{"compound": "Tl2Mn(SO4)2·6H2O", "space_group": "#14", "expt.": "refractive index = 1.5996 (at 589 nm, middle principal value)", "method": "r2SCAN+U+rVV10 shifted to the HSE06 gap", "589 nm refractive index along an indicatrix axis inclined at 51° to a": 1.66, "refractive index nb at 589 nm": 1.67, "principal index of refraction at λ = 589 nm with vibration direction 35° from c": 1.67}
{"compound": "Ga2Pd4Y3", "space_group": "#12", "method": "DFT-r2SCAN", "ρλ product along the least favorable axis [×10⁻¹⁶ Ω m²]": 31.3}
{"compound": "SrMn3I8", "space_group": "R-3m", "method": "r2SCAN+U+rVV10", "energy above the hull (EAH) [meV per atom]": 37, "density ρ [g/cc]": 4.75, "energy of formation including the spin-orbit interaction [eV/atom]": -1.067}
{"compound": "Ti3MnRh2Al3", "space_group": "P-62m", "method": "DFT-r2SCAN", "plasma frequency ωp [eV]": 2.63, "root-mean-square Fermi velocity [×10⁵ m/s]": 2.88, "figure of merit ρ0λ [×10⁻¹⁶ Ω m²]": 22.7, "smallest principal plasma frequency [eV]": 2.39, "maximum Drude plasma frequency [eV]": 3.05, "ρλ product along the best axis [×10⁻¹⁶ Ω m²]": 17.1}
{"compound": "ClP5Sr8", "space_group": "#82", "method": "r2SCAN+rVV10", "average volume per atom [Å³/atom]": 28.1}
{"compound": "Hf2P4ScY", "space_group": "#10", "method": "DFT-r2SCAN", "Y 4d orbital occupancy per atom": 2.2, "Sc 3d orbital occupancy per atom": 1.8, "DOS-weighted average of E − EF over occupied Sc 3d states [eV]": -3.16, "Hf 5d orbital occupancy per atom": 3.0, "P 3p orbital occupancy per atom": 3.9, "DOS-weighted average of E − EF over occupied P 3p states [eV]": -3.78}
{"compound": "SrCrSi4O10", "space_group": "P4/ncc", "method": "r2SCAN+U", "Bader partial charge averaged over Sr sites [e]": 1.69, "Bader partial charge averaged over Cr sites [e]": 1.47, "Bader partial charge averaged over Si sites [e]": 3.35, "Bader partial charge averaged over O sites [e]": -1.66}
{"compound": "AlMn3Te6", "space_group": "#6", "method": "r2SCAN+rVV10", "C46 [GPa]": 1.9}
{"compound": "BiCo4O8", "space_group": "#12", "method": "DFT-HSE06", "calculated minimum vertical gap between the valence and conduction bands [eV]": 2.00}
{"compound": "NbPdGa2", "space_group": "P4/mmm", "method": "DFT-r2SCAN", "⟨V_Bader⟩(Nb) [Å^3]": 16.3, "⟨V_Bader⟩(Pd) [Å^3]": 16.6, "⟨V_Bader⟩(Ga) [Å^3]": 14.3}
{"compound": "CrCo2InC", "space_group": "P4/mmm", "method": "DFT-r2SCAN", "Cr 3d orbital occupancy per atom": 5.1, "DOS-weighted average of E − EF over occupied Cr 3d states [eV]": -2.54, "Co 3d orbital occupancy per atom": 7.8, "DOS-weighted average of E − EF over occupied Co 3d states [eV]": -2.18, "In 5s orbital occupancy per atom": 1.2, "DOS-weighted average of E − EF over occupied In 5s states [eV]": -7.09}
{"compound": "Ni5S4", "space_group": "#121", "method": "DFT-r2SCAN", "formation energy from the elements [eV/atom]": -0.39}
{"compound": "LiPt", "space_group": "#187", "method": "DFT-r2SCAN", "formation energy from the elements [eV/atom]": -0.64}
{"compound": "HfLaNO2", "space_group": "#24", "method": "r2SCAN with spin–orbit coupling", "valence-band spin splitting [meV]": 0.00, "spin splitting ΔCB [meV]": 0.00, "k-linear conduction-band spin-splitting coefficient [eV Å]": 0.06}
{"compound": "CsPb2PuBr8", "space_group": "P2/m", "method": "r2SCAN+rVV10", "formation energy from the elements [eV/atom]": -1.45}
{"compound": "CoSi3V12", "space_group": "#47", "method": "DFT-r2SCAN", "average volume per atom [Å³/atom]": 12.6}